Computed values

crystal, space group, case, method, remark, result
4H-SiC, P63mc, "Sc on Si's site next to vanadium (V, which isn't a vacancy) on Si's site, 4H polytype, charge +1, spin 1/2, on the quasi-cubic site of Si and the quasi-cubic site of Si, about C1 symmetry, nucleus: Si with 4 C at 1.86 to 1.88 Å, 1.86 Å from the atom with the most spin, mean of 2 alike", DD-PBE0 on HSE06 geometries, the isotropic part lacks core polarization, ²⁹Si isotropic hyperfine coupling constant 24.9 MHz; anisotropic part b of the silicon-29 hyperfine interaction (where A∥ = a + 2b) -0.70 MHz
slab of orthorhombic Hf₀.₅Zr₀.₅O₂ between the (001) faces of two tungsten electrodes, -, "O vacancy (4.1 Å into the orthorhombic Hf0.5Zr0.5O2 from the electrode's outer plane that the polarization points towards; nearest its centre are Zr at 2.0 Å, Zr at 2.0 Å and Hf at 2.2 Å) in a stack", PBEsol on r²SCAN geometries, atoms' shifts narrowly missed their lab check; one small model of the interface, "initial-state Zr 3d core-level shift (CLS) in binding energy due to the defect for a single atom at 2.0 Å from its centre (lower in value of 2 inequivalent sites there) -0.24 eV; defect-induced Zr 3d core-level binding energy shift (initial-state approximation, single atom at 2.0 Å from the defect centre, higher-valued of 2 groups there) 0.07 eV; initial-state Hf 4f binding energy shift due to the defect, for a single atom 2.2 Å from the defect centre -0.21 eV; initial-state O 1s binding energy shift due to the defect, for a single atom 2.4 Å from the defect centre 0.19 eV; initial-state O 1s binding energy shift due to the defect, for a single atom 2.6 Å from the defect centre 0.14 eV; defect-induced initial-state O 1s binding-energy shift averaged over 2 atoms 2.7 Å from the defect center 0.12 eV"
Cu2O, Pn-3m, "Cl on O's site next to Cl on O's site, in its lowest form at each charge", HSE, the supercell may bias an open shell's anisotropy; not checked against measurements, "change in defect formation energy at -1.5% volumetric strain under hydrostatic deformation, charge state -1, Fermi level at the VBM -43 meV; change in defect formation energy at +1.5% volumetric strain under hydrostatic deformation, charge state -1, Fermi level at the VBM 15 meV; change in defect formation energy at -2% biaxial strain in the (001) plane, most favorable orientation, charge state -1, Fermi level at the VBM -110 meV; change in defect formation energy at +2% biaxial strain in the (001) plane, most favorable orientation, charge state -1, Fermi level at the VBM -119 meV; change in defect formation energy at -1% strain under uniaxial stress along [110] for charge state -1, most favorable orientation, Fermi level at the VBM -82 meV; change in defect formation energy at +1% strain under uniaxial stress along [110] for charge state -1, most favorable orientation, Fermi level at the VBM -54 meV"
antipolar orthorhombic (Pbca) ZrO2, -, "clamped to the polar phase's (101) plane at +3% biaxial strain, in its own lowest orientation", DFT-LDA, not checked against measurements, smallest pseudocubic lattice constant 5.077 angstrom; median of the three pseudocubic lattice parameters 5.114 angstrom; longest pseudocubic axis 5.167 angstrom
"In-Ga-Zn oxide (amorphous, 3:2:1 metal atomic ratio)", -, "O atom (bonded to 3 Ga; 2.62 Å from the defect) at an O vacancy holding two H (charge 0; as two H on metals; the missing O was bonded to 2 In and 1 Ga; nearest metals Ga at 2.0 Å, In at 2.0 Å, In at 2.2 Å, Ga at 3.2 Å and Ga at 3.4 Å)", r²SCAN, such values missed their lab check; a learned potential made the glass, ¹⁷O C_Q 4.37 MHz; quadrupole asymmetry parameter η 0.40
bare (110) facet of InAs, -, "band of the torsion of CH3 bonded to N (mixed with the In-N stretch of N bonded to two C and In; skeletal bend at N bonded to two C and In; one mode per cell) at the reacting site after the step SiMe3(NMe2) → SiMe3* + NMe2*, A_cell = 1.6 nm²", GGA-PBEsol, not checked against measurements; the product may have lower forms, "infrared intensity I⊥ (per cell, field perpendicular to the surface plane) 2.7 km/mol"
Al, Fm-3m, "Cu-N pair (Cu on Al's site and interstitial N), 108-site supercell, 4.36 Å apart, sharing 1 host neighbour, N beside 4 Al", RPBE on rescaled r²SCAN geometries, not checked against measurements; may not be converged with the k-mesh, "E_bind (> 0 attractive, < 0 repulsive) -0.008 eV"
AlCl₃(ad) → AlCl₂(ad) + Cl(ad) on NiAl(110) (Al/Ni-terminated) with dmap precoverage 2.4 nm⁻², -, "1.64 nm² cell, dmap: 1-dimethylamino-2-propoxide", RPBE//rev-vdW-DF2, "the layer has a lower arrangement that the search missed; the saddle has no imaginary mode on a rigid slab; the layer rearranges into a higher form than its reference, and a lower one may exist; any barrier to entering the layer is left out", TS energy vs. gas-phase reactant -1.09 eV
CO on the pristine TiO₂-terminated (001) surface of tetragonal SrTiO₃, -, molecularly adsorbed at 0.83 per nm², r²SCAN+rVV10, "the gap nearly closes, so it's sensitive to the cell and method; the real surface's reconstruction is left out; a bond of the surface opens", energy cost of deforming the surface to its adsorbed geometry 6.68 eV; ΔE_def of the adsorbate 1.00 eV; interaction energy between the distorted adsorbate and distorted surface -8.67 eV; non-local van der Waals contribution to the adsorption energy -0.10 eV; ΔZPE of adsorption 0.16 eV; highest normal-mode wavenumber of the adsorbate in the harmonic approximation 1639 1/cm
excess bromine atom in a-Ru₅₀Ta₅₀, -, "in one cell, at the most stable site, with nearby atoms Ru 2.43, Ru 2.49, Ta 2.50, Ru 2.63, Ta 2.65, Ta 2.72, Ta 3.20 Å away", r²SCAN, "a most stable site has a host atom moved to another place, and a lower one may have been missed; a learned potential made the glass", Bader atomic charge q(Br) -0.67 e; est. partial vol. of Br 20.5 Å³; largest single-atom displacement in the host matrix (species: Ru) 3.35 angstrom
zinc-blende InP, -, "interstitial S diffusion, path: the lowest for long-range travel, charge 0", HSE, the same calculation in r2SCAN missed its lab check, "migration volume (positive if pressure raises the barrier) 2.7 Å³; strain derivative of the migration barrier for biaxial strain in the (001) plane (tensile positive), minimum over orientations -38 meV/%; maximum ∂Em/∂ε_biax over orientations, (001) plane, tensile strain positive 43 meV/%; min. dE_m/dε over orientations (uniaxial stress ∥ [110], tensile ε > 0) -19 meV/%; maximum strain derivative of the migration barrier over orientations, uniaxial stress along [110] (tensile strain positive) 53 meV/%"
diamond-cubic Ge, Fd3̄m, "N_{Ge}–V_{Ge}, at the measured lattice, charge -2, spin 1/2, about Cs symmetry, nucleus: Ge with 4 Ge at 2.45 to 2.47 Å, 4.32 Å from the atom with the most spin, mean of 2 alike", r²SCAN on HSE06 geometries, probably depends on the cell's size; sensitive to the k-mesh; the isotropic part lacks core polarization, ⁷³Ge isotropic HF parameter a -4.86 MHz; ⁷³Ge axial hyperfine parameter b (defined by A∥ = a + 2b) -1.00 MHz
unpassivated β-Si₃N₄ (101̄0) surface, -, "etch step CH2F2(g) → CH2F (on 1 N) + F (on 1 Si), with the surface's N-Si parted (CH2F2 breaking its C-F bond), 1.32 nm² slab model", rev-vdW-DF2//r²SCAN+rVV10, not checked against measurements, reaction barrier relative to the initial structure of the pathway 0.01 eV; energy of the transition state with respect to the infinitely separated reactants -0.85 eV; energy barrier for the reverse reaction 3.78 eV
baddeleyite-type HfO₂, -, "Ba_{Hf}–Ta_{Hf}, charge -2, spin 1/2, about C1 symmetry, nucleus: Ta with 7 O at 1.94 to 2.35 Å, part of the defect and with the most spin", DD-PBE0 on HSE06 geometries, "transition-metal guests' couplings missed their lab check; the orbital term is left out, and may be large; the isotropic part lacks core polarization", dipolar hyperfine coupling constant of ¹⁸¹Ta (T in A∥ = a_iso + 2T) -70.9 MHz
"bare Si(111), with adatoms and rest atoms (2×2)", -, "Cl atom (in BCl2; bonded to B; one of 2 alike) of reacted BCl3 (split into BCl2 (on Si) and Cl (on Si)), areal coverage of 0.65 per square nanometer", HSE06 ΔSCF on r²SCAN+rVV10 geometries, "its lab check passed, but had no case like this; the real surface's full reconstruction is left out; other products may be lower; less sure, as electrons probably drifted into a level that the hole pulls down", "Cl 2p3/2 binding energy (referenced to the vacuum level of the adsorbate-free surface, calibrated to one measured line) 204.61 eV"
amorphous In-Zn oxide (In:Zn = 1:1), -, "Zn atom (bonded to 5 O at 2.02 to 2.20 Å), defect-free, quenched sample 6", LAK on r²SCAN geometries, such values missed their lab check; a learned potential made the glass, ⁶⁷Zn quadrupolar coupling constant C_Q 25.1 MHz
the transition state of the gas-phase protolysis WOFI3 + HI → WOI4 + HF, -, singlet path, ωB97X-D3(BJ), -, imaginary-mode wavenumber (magnitude) 695 1/cm; Σq_Hirshfeld (atoms of reactant 1) -0.12 e
"In-Ga-Zn oxide (amorphous, 2:1:2 metal atomic ratio)", -, "In atom (bonded to 6 O; to 5 O without the defect; 3.84 Å from the defect) at an O vacancy holding one H (charge -1; as H on metal; the missing O was bonded to 3 In and 1 Zn; nearest metals In at 1.8 Å, In at 2.2 Å, Zn at 2.2 Å, In at 2.3 Å and Zn at 3.7 Å)", HSE06 on r²SCAN geometries, "such values missed their lab check, which had only other elements; a learned potential made the glass; it may ionize in a larger cell; metals trap two of the electrons, and in HSE06 such forms are almost never as stable as charge +1", C_Q(¹¹⁵In) -287 MHz
"In-Ga-Zn oxide (amorphous, 1:2:1 metal atomic ratio)", -, "Zn atom (bonded to 5 O; to 6 O without the defect; 2.64 Å from the defect) at an O vacancy holding one H (charge +1; as H on metal; the missing O was bonded to 2 Ga and 1 Zn; nearest metals Ga at 1.6 Å, Zn at 2.6 Å, Ga at 2.7 Å, Ga at 2.9 Å and Ga at 3.1 Å)", LAK on r²SCAN geometries, such values missed their lab check; a learned potential made the glass, ⁶⁷Zn quadrupolar coupling constant C_Q -17.4 MHz
ZnF₂(110) carrying one additional ZnF₂ formula unit, -, "reaction Zn(HCOO)* + F* → ZnF(HCOO)(g) at the added Zn atom (originally bonded to 5 F), A = 1.65 nm² per surface cell", rev-vdW-DF2//r²SCAN+rVV10, not checked against measurements, energy change on desorption of the etch product 2.27 eV
uncovered (110) face of molybdenum, -, "band of the antisymmetric C-H stretch of CH3 bonded to Si (2 modes per cell) at the reacting site after the step SiMe3(NMe2) → SiMe3* + NMe2*, A_cell = 1.1 nm²", GGA-PBEsol, not checked against measurements; the product may have lower forms, "infrared intensity I⊥ (per cell, field perpendicular to the surface plane) 3.4 km/mol"
"SiH₃N(CH₃)₂* → N(CH₃)₂* + SiH₃* on the (100) face of CoSi, Co/Si-terminated, with 1.3 iPr-amd nm⁻² preadsorbed", -, "1.56 nm² cell, iPr-amd: N,N'-diisopropylacetamidinate", rev-vdW-DF2, "this method missed its lab check on clean surfaces' barriers; it may split as it lands; the program warned about an electronic state; only an estimate, as no saddle converged", transition-state energy relative to the adsorbed reactant 1.13 eV
"In-Ga-Zn oxide (amorphous, 2:3:1 metal atomic ratio)", -, "O atom (bonded to 3 Ga at 1.85 to 1.92 Å), pristine structure from quench run 7", r²SCAN with semicore states, such values missed their lab check; a learned potential made the glass, ¹⁷O C_Q 6.24 MHz
breaking of the Si-N bond by F⁻(aq) in silicon nitride modeled as the cluster SiF₃-NHSi(OH)₃, -, "3 added explicit waters, c(etchant) = 1 mol/L, along the associative path", LC-ωPBE-D3(BJ)/SMD//B3LYP-D4, this method missed its lab check, "Gibbs free energy of association of the separated reactants into the reactant complex at 25 °C 14.0 kJ/mol; activation free energy from the separated reactants to the first transition state (Si–F bond formation) at 25 °C 22.2 kJ/mol; relative Gibbs energy of intermediate 1 (adduct, 25 °C, separated reactants = 0) -30.8 kJ/mol; Gibbs free energy change ΔG on going from the separated reactants to the second TS (Si–O bond formation) at 25 °C 7.4 kJ/mol; relative Gibbs energy of the adduct INT2 (25 °C, separated reactants as zero) 1.5 kJ/mol; G(TS3, 2 H transfers) − ΣG(isolated reactants) at 25 °C 15.0 kJ/mol"
solid Co(C10H16BN4)2 (C10H16BN4 has SMILES Cc1cc(C)n([BH2-]n2nc(C)cc2C)n1), -, P21/c molecular crystal with 4 formula units in the primitive unit cell, PBE0-D4//rev-vdW-DF2, the same calculation in rev-vdW-DF2 missed its lab check on differences between like compounds, "electronic energy change on sublimation (no vibrational terms) 151.6 kJ/mol; enthalpy of sublimation at 298 K, estimated as the static sublimation energy minus 2RT 146.7 kJ/mol; change in D4 dispersion energy on sublimation (static, gas minus crystal) 169.0 kJ/mol"
pristine Hf-O bond near the interface of amorphous HfO₂ on one-layer MoS₂, -, "2.1 Å into the amorphous HfO2 from interface 1, total charge 0, reaction: Hf-O + HF → Hf-F + H-O", HSE06+D3(BJ), one path at one site in one model; not checked against measurements, energy of the reaction-path end point relative to the neutral site and HF at infinite separation -1.04 eV
uncovered (111) face of rhodium, -, "Ti atom (bonded to 4 Br, and to 4 Rh of the surface) of intact adsorbed TiBr4, areal coverage of 1.01 per square nanometer", PBEsol ΔSCF on r²SCAN+rVV10 geometries, "not checked against measurements; partly dissociated, with a bond stretched by over 18%; less sure for a transition metal in a compound", work-function-corrected Ti 2p3/2 binding energy shift vs. Ti with 4 bonded Br neighbours in TiBr₄ vapour (Φ of the adsorbate-free surface added) -3.86 eV
MgO, Fm-3m, "Rh on Mg's site, net spin 0 μB at charge +1 and 1 μB at charge 0", HSE06 + one-dimensional multiphonon theory, "from an extrapolated curve; other routes probably dominate; depends on where the coupling is taken; such values missed their lab check badly, and real capture can be far faster", "direct multiphonon-emission cross section for conduction-band electron capture at room temperature, q = +1 1.9e-15 cm²; direct multiphonon-emission cross section for conduction-band electron capture at 150 K, q = +1 2.8e-15 cm²; direct multiphonon-emission cross section for conduction-band electron capture at 450 K, q = +1 2e-15 cm²; direct multiphonon electron capture coefficient at room temperature for the defect in charge state +1 3.7e-08 cm³/s; Eσ for electron capture near 300 K, initial charge state q = +1 0.00 eV"
TiB2, P6/mmm, C trapped at a vacancy of Ti, r²SCAN+rVV10 on rescaled r²SCAN geometries, not checked against measurements, log₁₀(N_vac/N_host) for a trapped C fraction of 0.5 at T = 100 °C -50.7; log₁₀(N_vac/N_host) for a trapped C fraction of 0.5 at T = 400 °C -28.5; log₁₀(N_vac/N_host) for a trapped C fraction of 0.5 at T = 800 °C -18.2
reaction Ir(CH2CHCHCH2)(Cp)* → Ir(cyclo[CCHCHCHCH])(CH2CHCHCH2)* + H* on Ir(111) precovered with 5.6 NH per nm², -, lateral cell area: 1.61 nm², r²SCAN+rVV10//rev-vdW-DF2, "the same calculation in rev-vdW-DF2 missed its lab check on clean surfaces' barriers; the layer has a lower arrangement that the search missed; counts from the reactant's rearranged layer; the top may be too high, as its layer is in a higher form than the reactant's; the search may have missed a lower arrangement of the layer; it binds differently on the clean surface", "ΔΔE_TS (covered − clean, each vs. gas phase) 0.39 eV"
"In-Ga-Zn oxide (amorphous, 3:1:2 metal atomic ratio)", -, "In atom (with a share of the trapped electrons; neighbours O at 2.16, 2.23, 2.27, 2.28 and 2.36 Å; nearest metal In at 3.05 Å; 1.74 Å from the defect) at an O vacancy with one H 2.0 Å away (charge -1; as H on metal; the missing O was bonded to 3 In; the metals nearest to the vacant site are In at 1.7 Å, In at 1.7 Å, In at 2.2 Å, Ga at 3.6 Å and Ga at 3.6 Å)", r²SCAN, "such values missed their lab check, which had only other elements; a learned potential made the glass; metals trap two of the electrons, and in HSE06 such forms are almost never as stable as charge +1", C_Q(¹¹⁵In) -149 MHz; quadrupole asymmetry parameter η 0.62
gaseous GaCl2, -, name: gallium dichloride, G0W0@ωB97X-D3(BJ)//ωB97X-D3(BJ), not checked against measurements, "binding energy of occupied level 7 counted down from the HOMO, degenerate levels counted once 13.5 eV; binding energy of occupied level 8 counted down from the HOMO, degenerate levels counted once 15.1 eV; binding energy of occupied level 9 counted down from the HOMO, degenerate levels counted once 15.7 eV; binding energy of occupied level 10 counted down from the HOMO, degenerate levels counted once 24.9 eV; binding energy of occupied level 11 counted down from the HOMO, degenerate levels counted once 25.1 eV; binding energy of occupied level 12 counted down from the HOMO, degenerate levels counted once 27.8 eV"